First-principles data

Task: estimate the harmonic transition-state theory on rev-vdW-DF2 result for the reaction Hf(NH3)Cl3* → Hf(NH3)Cl2* + Cl* on Hf/N-terminated HfN(100) (remark: this method missed its lab check on barriers).
Answer: log10 of the forward rate constant in s⁻¹ (200 °C) 7.7, log10 of the forward rate constant in s⁻¹ (300 °C) 8.5, log10 of the forward rate constant in s⁻¹ (400 °C) 9.0 and log10 of the backward rate constant in s⁻¹ (300 °C, per site at unit coverages) 8.4